Computed values

Task: estimate the PBEsol + Boltzmann transport with electron-phonon scattering result for OsAl in Pm-3m (remark: the same calculation in r2SCAN missed its lab check on Hall coefficients for a constant mean free path).
Answer: ordinary weak-field Hall coefficient at 295 K (negative if electron-like) 1.18 ×10⁻¹⁰ m³/C and phonon-limited Hall mobility at 295 K 19 cm²/(V s)

Task: estimate the HSE06 + Boltzmann transport with a constant relaxation time result for L12 LiAu3 (r2SCAN-optimized geometry) (remark: the same calculation in r2SCAN missed its lab check on Hall coefficients for a constant mean free path; the mean Hall coefficient's sign depends on the scattering that is assumed).
Answer: ordinary weak-field Hall coefficient at 295 K (negative if electron-like) 0.259 ×10⁻¹⁰ m³/C

Task: estimate the HSE06 + Boltzmann transport with a constant mean free path result for CaPtAs in I4_1md (r2SCAN-optimized geometry) (remark: the same calculation in r2SCAN missed its lab check; a component's sign depends on the scattering that is assumed; so anisotropic that a polycrystal's value can lie far from the mean).
Answer: ordinary weak-field Hall coefficient at 295 K (negative if electron-like) (field along a) 5.33 ×10⁻¹⁰ m³/C, ordinary weak-field Hall coefficient at 295 K (negative if electron-like) (field along c) 1.51 ×10⁻¹⁰ m³/C and ordinary weak-field Hall coefficient at 295 K (negative if electron-like) (averaged over directions) 4.05 ×10⁻¹⁰ m³/C

Q: What does LAK + Boltzmann transport with a constant mean free path give for NbBe3 in R-3m (r2SCAN structure) (remark: the same calculation in r2SCAN missed its lab check)?
A: The ordinary weak-field Hall coefficient at 295 K (negative if electron-like) (field along a) is -3.35 ×10⁻¹⁰ m³/C, the ordinary weak-field Hall coefficient at 295 K (negative if electron-like) (field along c) is -3.51 ×10⁻¹⁰ m³/C and the ordinary weak-field Hall coefficient at 295 K (negative if electron-like) (averaged over directions) is -3.41 ×10⁻¹⁰ m³/C.

Q: What does LAK + Boltzmann transport with a constant relaxation time give for Ti2Pd3 in Cmcm (crystal structure from r²SCAN, lattice constants ordered c < b < a) (remark: the same calculation in r2SCAN missed its lab check on Hall coefficients for a constant mean free path; the mean Hall coefficient's sign depends on the scattering that is assumed)?
A: The ordinary weak-field Hall coefficient at 295 K (negative if electron-like) (field along a) is 1.59 ×10⁻¹⁰ m³/C, the ordinary weak-field Hall coefficient at 295 K (negative if electron-like) (field along b) is -2.31 ×10⁻¹⁰ m³/C, the ordinary weak-field Hall coefficient at 295 K (negative if electron-like) (field along c) is -6.41 ×10⁻¹⁰ m³/C and the ordinary weak-field Hall coefficient at 295 K (negative if electron-like) (averaged over directions) is -2.38 ×10⁻¹⁰ m³/C.

Task: estimate the r2SCAN + Boltzmann transport with a constant mean free path result for NbPtSi in Pnma (geometry optimized at the r²SCAN level, axis convention b < a < c) (remark: this method missed its lab check; the bands' parts of the mean Hall coefficient nearly cancel, so unequal scattering could change even its sign).
Answer: ordinary weak-field Hall coefficient at 295 K (negative if electron-like) (field along a) -2.62 ×10⁻¹⁰ m³/C, ordinary weak-field Hall coefficient at 295 K (negative if electron-like) (field along b) -7.52 ×10⁻¹⁰ m³/C, ordinary weak-field Hall coefficient at 295 K (negative if electron-like) (field along c) 0.386 ×10⁻¹⁰ m³/C and ordinary weak-field Hall coefficient at 295 K (negative if electron-like) (averaged over directions) -3.25 ×10⁻¹⁰ m³/C

Q: What does r2SCAN + Boltzmann transport with electron-phonon scattering give for D022 TaNi3 in I4/mmm (remark: this method missed its lab check on Hall coefficients for a constant mean free path)?
A: The ordinary weak-field Hall coefficient at 295 K (negative if electron-like) (field along a) is 1.97 ×10⁻¹⁰ m³/C, the ordinary weak-field Hall coefficient at 295 K (negative if electron-like) (field along c) is 1.36 ×10⁻¹⁰ m³/C, the ordinary weak-field Hall coefficient at 295 K (negative if electron-like) (averaged over directions) is 1.77 ×10⁻¹⁰ m³/C and the phonon-limited Hall mobility at 295 K (from the means over directions) is 19 cm²/(V s).

Task: estimate the RPBE + Boltzmann transport with electron-phonon scattering result for Pb in Fm-3m (remark: the same calculation in r2SCAN missed its lab check on Hall coefficients for a constant mean free path).
Answer: ordinary weak-field Hall coefficient at 295 K (negative if electron-like) 0.728 ×10⁻¹⁰ m³/C and phonon-limited Hall mobility at 295 K 4.6 cm²/(V s)

Task: estimate the PBEsol + Boltzmann transport with a constant relaxation time result for Y2Au2In in P4/mbm (r2SCAN-optimized geometry) (remark: the same calculation in r2SCAN missed its lab check on Hall coefficients for a constant mean free path; the mean Hall coefficient's sign depends on the scattering that is assumed; so anisotropic that a polycrystal's value can lie far from the mean).
Answer: ordinary weak-field Hall coefficient at 295 K (negative if electron-like) (field along a) -0.794 ×10⁻¹⁰ m³/C, ordinary weak-field Hall coefficient at 295 K (negative if electron-like) (field along c) -2.21 ×10⁻¹⁰ m³/C and ordinary weak-field Hall coefficient at 295 K (negative if electron-like) (averaged over directions) -1.27 ×10⁻¹⁰ m³/C

Task: estimate the LAK + Boltzmann transport with a constant mean free path result for Nb2B3 in Cmcm (r2SCAN cell and atomic positions, with b > a > c) (remark: the same calculation in r2SCAN missed its lab check).
Answer: ordinary weak-field Hall coefficient at 295 K (negative if electron-like) (field along a) -0.598 ×10⁻¹⁰ m³/C, ordinary weak-field Hall coefficient at 295 K (negative if electron-like) (field along b) -0.111 ×10⁻¹⁰ m³/C, ordinary weak-field Hall coefficient at 295 K (negative if electron-like) (field along c) -0.752 ×10⁻¹⁰ m³/C and ordinary weak-field Hall coefficient at 295 K (negative if electron-like) (averaged over directions) -0.487 ×10⁻¹⁰ m³/C

Q: What does r2SCAN + Boltzmann transport with a constant relaxation time give for Rb2Au3 in Immm (r2SCAN-optimized geometry with lattice parameters a < b < c) (remark: this method missed its lab check on Hall coefficients for a constant mean free path; so anisotropic that a polycrystal's value can lie far from the mean)?
A: The ordinary weak-field Hall coefficient at 295 K (negative if electron-like) (field along a) is -4.49 ×10⁻¹⁰ m³/C, the ordinary weak-field Hall coefficient at 295 K (negative if electron-like) (field along b) is -5.15 ×10⁻¹⁰ m³/C, the ordinary weak-field Hall coefficient at 295 K (negative if electron-like) (field along c) is 0.379 ×10⁻¹⁰ m³/C and the ordinary weak-field Hall coefficient at 295 K (negative if electron-like) (averaged over directions) is -3.09 ×10⁻¹⁰ m³/C.

Q: What does r2SCAN + SOC + Boltzmann transport with a constant mean free path give for Mo2Ni6P3 in Pmmn (r2SCAN-optimized geometry with lattice parameters a < c < b) (remark: the same calculation in r2SCAN missed its lab check)?
A: The ordinary weak-field Hall coefficient at 295 K (negative if electron-like) (field along a) is 4.46 ×10⁻¹⁰ m³/C, the ordinary weak-field Hall coefficient at 295 K (negative if electron-like) (field along b) is 7.11 ×10⁻¹⁰ m³/C, the ordinary weak-field Hall coefficient at 295 K (negative if electron-like) (field along c) is 4.36 ×10⁻¹⁰ m³/C and the ordinary weak-field Hall coefficient at 295 K (negative if electron-like) (averaged over directions) is 5.31 ×10⁻¹⁰ m³/C.

Task: estimate the r2SCAN + Boltzmann transport with a constant mean free path result for rock salt YAs in Fm-3m (r2SCAN-optimized geometry) (remark: this method missed its lab check; the mean Hall coefficient's sign depends on the scattering that is assumed; the bands' parts of the mean Hall coefficient nearly cancel, so unequal scattering could change even its sign).
Answer: ordinary weak-field Hall coefficient at 295 K (negative if electron-like) -16.8 ×10⁻¹⁰ m³/C

Q: What does r2SCAN + SOC + Boltzmann transport with a constant relaxation time give for B19 WIr in Pmma (r2SCAN structure, axes b < a < c) (remark: the same calculation in r2SCAN missed its lab check on Hall coefficients for a constant mean free path)?
A: The ordinary weak-field Hall coefficient at 295 K (negative if electron-like) (field along a) is 2.13 ×10⁻¹⁰ m³/C, the ordinary weak-field Hall coefficient at 295 K (negative if electron-like) (field along b) is 3.10 ×10⁻¹⁰ m³/C, the ordinary weak-field Hall coefficient at 295 K (negative if electron-like) (field along c) is 1.18 ×10⁻¹⁰ m³/C and the ordinary weak-field Hall coefficient at 295 K (negative if electron-like) (averaged over directions) is 2.13 ×10⁻¹⁰ m³/C.

Q: What does r2SCAN + SOC + Boltzmann transport with a constant relaxation time give for BaNiO3-type BaTiSe3 (r2SCAN-optimized geometry) (remark: the same calculation in r2SCAN missed its lab check on Hall coefficients for a constant mean free path; without dispersion, so weakly bound layers or chains may lie too far apart; so anisotropic that a polycrystal's value can lie far from the mean)?
A: The ordinary weak-field Hall coefficient at 295 K (negative if electron-like) (field along a) is -45.4 ×10⁻¹⁰ m³/C, the ordinary weak-field Hall coefficient at 295 K (negative if electron-like) (field along c) is 188 ×10⁻¹⁰ m³/C and the ordinary weak-field Hall coefficient at 295 K (negative if electron-like) (averaged over directions) is 32.3 ×10⁻¹⁰ m³/C.

Task: estimate the HSE06 + Boltzmann transport with a constant mean free path result for naldrettite (Pd2Sb) (r2SCAN-optimized geometry with lattice parameters a < c < b) (remark: the same calculation in r2SCAN missed its lab check; a component's sign depends on the scattering that is assumed).
Answer: ordinary weak-field Hall coefficient at 295 K (negative if electron-like) (field along a) -13.4 ×10⁻¹⁰ m³/C, ordinary weak-field Hall coefficient at 295 K (negative if electron-like) (field along b) 5.12 ×10⁻¹⁰ m³/C, ordinary weak-field Hall coefficient at 295 K (negative if electron-like) (field along c) 0.135 ×10⁻¹⁰ m³/C and ordinary weak-field Hall coefficient at 295 K (negative if electron-like) (averaged over directions) -2.71 ×10⁻¹⁰ m³/C

Task: estimate the LAK + Boltzmann transport with a constant mean free path result for In in I4/mmm (r2SCAN-optimized geometry) (remark: the same calculation in r2SCAN missed its lab check; the mean Hall coefficient's sign depends on the scattering that is assumed).
Answer: ordinary weak-field Hall coefficient at 295 K (negative if electron-like) (field along a) -0.320 ×10⁻¹⁰ m³/C, ordinary weak-field Hall coefficient at 295 K (negative if electron-like) (field along c) 0.913 ×10⁻¹⁰ m³/C and ordinary weak-field Hall coefficient at 295 K (negative if electron-like) (averaged over directions) 0.091 ×10⁻¹⁰ m³/C

Task: estimate the r2SCAN + Boltzmann transport with a constant relaxation time result for Hf3Al3C5 in P6_3/mmc (r2SCAN-optimized geometry) (remark: this method missed its lab check on Hall coefficients for a constant mean free path; so anisotropic that a polycrystal's value can lie far from the mean; numerically unsure, as it hardly conducts in one direction).
Answer: ordinary weak-field Hall coefficient at 295 K (negative if electron-like) (field along a) -6.27 ×10⁻¹⁰ m³/C, ordinary weak-field Hall coefficient at 295 K (negative if electron-like) (field along c) -5.17 ×10⁻¹⁰ m³/C and ordinary weak-field Hall coefficient at 295 K (negative if electron-like) (averaged over directions) -5.90 ×10⁻¹⁰ m³/C

Q: What does r2SCAN + SOC + Boltzmann transport with a constant mean free path give for Tl2PdSe2 in Pbam (r2SCAN structure, axes c < a < b) (remark: the same calculation in r2SCAN missed its lab check; without dispersion, so weakly bound layers or chains may lie too far apart; its Fermi surface is small, so slight doping could change this greatly; it has a gap, or nearly one, in some functional, so may be no metal; so anisotropic that a polycrystal's value can lie far from the mean)?
A: The ordinary weak-field Hall coefficient at 295 K (negative if electron-like) (field along a) is -85.8 ×10⁻¹⁰ m³/C, the ordinary weak-field Hall coefficient at 295 K (negative if electron-like) (field along b) is -622 ×10⁻¹⁰ m³/C, the ordinary weak-field Hall coefficient at 295 K (negative if electron-like) (field along c) is -112 ×10⁻¹⁰ m³/C and the ordinary weak-field Hall coefficient at 295 K (negative if electron-like) (averaged over directions) is -273 ×10⁻¹⁰ m³/C.

Q: What does LAK + Boltzmann transport with a constant mean free path give for Lu3Ru2Ge3 in Cmcm (r2SCAN-optimized geometry with lattice parameters a < b < c) (remark: the same calculation in r2SCAN missed its lab check; so anisotropic that a polycrystal's value can lie far from the mean)?
A: The ordinary weak-field Hall coefficient at 295 K (negative if electron-like) (field along a) is 3.50 ×10⁻¹⁰ m³/C, the ordinary weak-field Hall coefficient at 295 K (negative if electron-like) (field along b) is 7.01 ×10⁻¹⁰ m³/C, the ordinary weak-field Hall coefficient at 295 K (negative if electron-like) (field along c) is 8.55 ×10⁻¹⁰ m³/C and the ordinary weak-field Hall coefficient at 295 K (negative if electron-like) (averaged over directions) is 6.35 ×10⁻¹⁰ m³/C.

Q: What does HSE06 + Boltzmann transport with a constant relaxation time give for Mo5As4 in I4/m (r2SCAN-optimized geometry) (remark: the same calculation in r2SCAN missed its lab check on Hall coefficients for a constant mean free path; a component's sign depends on the scattering that is assumed; so anisotropic that a polycrystal's value can lie far from the mean)?
A: The ordinary weak-field Hall coefficient at 295 K (negative if electron-like) (field along a) is -4.22 ×10⁻¹⁰ m³/C, the ordinary weak-field Hall coefficient at 295 K (negative if electron-like) (field along c) is 0.431 ×10⁻¹⁰ m³/C and the ordinary weak-field Hall coefficient at 295 K (negative if electron-like) (averaged over directions) is -2.67 ×10⁻¹⁰ m³/C.

Q: What does LAK + Boltzmann transport with a constant relaxation time give for Nb3B4 in Immm (r2SCAN structure, axes a < b < c) (remark: the same calculation in r2SCAN missed its lab check on Hall coefficients for a constant mean free path)?
A: The ordinary weak-field Hall coefficient at 295 K (negative if electron-like) (field along a) is -3.21 ×10⁻¹⁰ m³/C, the ordinary weak-field Hall coefficient at 295 K (negative if electron-like) (field along b) is -0.282 ×10⁻¹⁰ m³/C, the ordinary weak-field Hall coefficient at 295 K (negative if electron-like) (field along c) is -1.38 ×10⁻¹⁰ m³/C and the ordinary weak-field Hall coefficient at 295 K (negative if electron-like) (averaged over directions) is -1.63 ×10⁻¹⁰ m³/C.

Task: estimate the r2SCAN + SOC + Boltzmann transport with a constant relaxation time result for CaAl2Ge2 in P-3m1 (r2SCAN-optimized geometry) (remark: the same calculation in r2SCAN missed its lab check on Hall coefficients for a constant mean free path; its Fermi surface is small, so slight doping could change this greatly; the mean Hall coefficient's sign depends on the scattering that is assumed; so anisotropic that a polycrystal's value can lie far from the mean).
Answer: ordinary weak-field Hall coefficient at 295 K (negative if electron-like) (field along a) 10.3 ×10⁻¹⁰ m³/C, ordinary weak-field Hall coefficient at 295 K (negative if electron-like) (field along c) -36.6 ×10⁻¹⁰ m³/C and ordinary weak-field Hall coefficient at 295 K (negative if electron-like) (averaged over directions) -5.32 ×10⁻¹⁰ m³/C

Task: estimate the r2SCAN + Boltzmann transport with a constant mean free path result for β-WB in Cmcm (r2SCAN cell and atomic positions, with b > a > c) (remark: this method missed its lab check).
Answer: ordinary weak-field Hall coefficient at 295 K (negative if electron-like) (field along a) -0.580 ×10⁻¹⁰ m³/C, ordinary weak-field Hall coefficient at 295 K (negative if electron-like) (field along b) -0.678 ×10⁻¹⁰ m³/C, ordinary weak-field Hall coefficient at 295 K (negative if electron-like) (field along c) -1.28 ×10⁻¹⁰ m³/C and ordinary weak-field Hall coefficient at 295 K (negative if electron-like) (averaged over directions) -0.846 ×10⁻¹⁰ m³/C

Q: What does LAK + Boltzmann transport with a constant relaxation time give for ZrTiAs in I4/mmm (r2SCAN-optimized geometry) (remark: the same calculation in r2SCAN missed its lab check on Hall coefficients for a constant mean free path; so anisotropic that a polycrystal's value can lie far from the mean)?
A: The ordinary weak-field Hall coefficient at 295 K (negative if electron-like) (field along a) is 19.5 ×10⁻¹⁰ m³/C, the ordinary weak-field Hall coefficient at 295 K (negative if electron-like) (field along c) is 1.25 ×10⁻¹⁰ m³/C and the ordinary weak-field Hall coefficient at 295 K (negative if electron-like) (averaged over directions) is 13.4 ×10⁻¹⁰ m³/C.

Q: What does HSE06 + Boltzmann transport with a constant mean free path give for Cu2Sb in P4/nmm (r2SCAN structure) (remark: the same calculation in r2SCAN missed its lab check)?
A: The ordinary weak-field Hall coefficient at 295 K (negative if electron-like) (field along a) is 1.30 ×10⁻¹⁰ m³/C, the ordinary weak-field Hall coefficient at 295 K (negative if electron-like) (field along c) is 1.67 ×10⁻¹⁰ m³/C and the ordinary weak-field Hall coefficient at 295 K (negative if electron-like) (averaged over directions) is 1.42 ×10⁻¹⁰ m³/C.

Task: estimate the r2SCAN + SOC + Boltzmann transport with a constant relaxation time result for Cr3Si-type Nb3Al (r2SCAN-optimized geometry) (remark: the same calculation in r2SCAN missed its lab check on Hall coefficients for a constant mean free path; the lattice has imaginary phonons at 295 K in one or more functionals).
Answer: ordinary weak-field Hall coefficient at 295 K (negative if electron-like) -1.36 ×10⁻¹⁰ m³/C

Q: What does HSE06 + Boltzmann transport with a constant relaxation time give for LaPd2Ga2 in P4/nmm (r2SCAN-optimized geometry) (remark: the same calculation in r2SCAN missed its lab check on Hall coefficients for a constant mean free path; a lower, magnetic state may exist; the mean Hall coefficient's sign depends on the scattering that is assumed; so anisotropic that a polycrystal's value can lie far from the mean)?
A: The ordinary weak-field Hall coefficient at 295 K (negative if electron-like) (field along a) is 0.551 ×10⁻¹⁰ m³/C, the ordinary weak-field Hall coefficient at 295 K (negative if electron-like) (field along c) is 1.41 ×10⁻¹⁰ m³/C and the ordinary weak-field Hall coefficient at 295 K (negative if electron-like) (averaged over directions) is 0.836 ×10⁻¹⁰ m³/C.

Q: What does LAK + Boltzmann transport with a constant mean free path give for Lu5Sn3 in P6_3/mcm (r2SCAN-optimized geometry) (remark: the same calculation in r2SCAN missed its lab check; may not be converged)?
A: The ordinary weak-field Hall coefficient at 295 K (negative if electron-like) (field along a) is -8.37 ×10⁻¹⁰ m³/C, the ordinary weak-field Hall coefficient at 295 K (negative if electron-like) (field along c) is -7.55 ×10⁻¹⁰ m³/C and the ordinary weak-field Hall coefficient at 295 K (negative if electron-like) (averaged over directions) is -8.10 ×10⁻¹⁰ m³/C.

Task: estimate the r2SCAN + Boltzmann transport with a constant mean free path result for BaPtAs in P2_13 (r2SCAN-optimized geometry) (remark: this method missed its lab check; without dispersion, so weakly bound layers or chains may lie too far apart; the mean Hall coefficient's sign depends on the scattering that is assumed).
Answer: ordinary weak-field Hall coefficient at 295 K (negative if electron-like) 31.1 ×10⁻¹⁰ m³/C

Task: estimate the HSE06 + Boltzmann transport with a constant relaxation time result for Sr3In4Pb in Cmcm (r2SCAN structure, axes a < b < c) (remark: the same calculation in r2SCAN missed its lab check on Hall coefficients for a constant mean free path; the mean Hall coefficient's sign depends on the scattering that is assumed; so anisotropic that a polycrystal's value can lie far from the mean).
Answer: ordinary weak-field Hall coefficient at 295 K (negative if electron-like) (field along a) -17.5 ×10⁻¹⁰ m³/C, ordinary weak-field Hall coefficient at 295 K (negative if electron-like) (field along b) 20.7 ×10⁻¹⁰ m³/C, ordinary weak-field Hall coefficient at 295 K (negative if electron-like) (field along c) 72.5 ×10⁻¹⁰ m³/C and ordinary weak-field Hall coefficient at 295 K (negative if electron-like) (averaged over directions) 25.2 ×10⁻¹⁰ m³/C

Q: What does LAK + Boltzmann transport with a constant mean free path give for YTe2 in P4/nmm (r2SCAN-optimized geometry) (remark: the same calculation in r2SCAN missed its lab check; without dispersion, so weakly bound layers or chains may lie too far apart; may not be converged; so anisotropic that a polycrystal's value can lie far from the mean; numerically unsure, as it hardly conducts in one direction)?
A: The ordinary weak-field Hall coefficient at 295 K (negative if electron-like) (field along a) is -15.8 ×10⁻¹⁰ m³/C, the ordinary weak-field Hall coefficient at 295 K (negative if electron-like) (field along c) is -0.045 ×10⁻¹⁰ m³/C and the ordinary weak-field Hall coefficient at 295 K (negative if electron-like) (averaged over directions) is -10.6 ×10⁻¹⁰ m³/C.